r2SCAN+rVV10//rev-vdW-DF2 gives the reaction cymene* → cyclo[C(CH(CH2)(CH3))CHCHC(CH3)CHCH]* + H* on Ru(10-15) (cymene: p-cymene) (remark: not checked against measurements) a reaction energy (each species adsorbed separately) of -0.42 eV.
r2SCAN+rVV10 gives the reaction Ru(tmm)(CO)3 → C7H5O3Ru* + H* (by C-H scission; Ru(tmm)(CO)3 = tricarbonyl(trimethylenemethane)ruthenium) at a full inhibitor layer of trimethoxy(propyl)silane (bound by Si(nPr)(OMe)3 → SiC5H13O2* + CH2O* + ½ H2; 2.0 per nm²) on bare Mo(110) surface (1.54 nm² cell) (remark: not checked against measurements) a reaction energy (from the separated reactants to the adsorbed products) of -0.53 eV.